## 2H-silicon carbide, wurtzite input cell
GFN1-xTB (tight binding) results
total-energy difference E − E_R3m: 28.69 meV per atom